Calculations on [CoF2(OH)(H2O)]⁻ dissolved in water (tetrahedral, quartet) with B3LYP-D4/C-PCM with no outer waters yield a bond distance R(Co–F) of 1.927 angstrom, a bond distance between cobalt and the hydroxyl oxygen of 1.924 angstrom and a r(Co–O_water) of 2.135 angstrom.